## L10 NiFe, (110)-oriented surface, 7.0 Å thin film
DFT-PBEsol results
mean density of states in a window of roughly ±0.2 eV centred on E_F: 1.072 states/eV per atom
DOS spin polarization near E_F: -63.32 %
largest atomic spin magnetic moment: 2.876 Bohr magnetons

## S (P3221), Sb substituting for S, 1 in 27
MACE-MPA-0+D3(BJ) (machine-learned potential) results
energy of substitution: -0.07 eV

## ordered Cd0.5Zn0.5Se0.75S0.25 (Fmm2)
GLLB-SC results
calculated bandgap energy: 1.91 eV

## Zn2Sn3O8 (P63mc)
DFT-PBEsol results
formation energy per atom: -1.62 eV per atom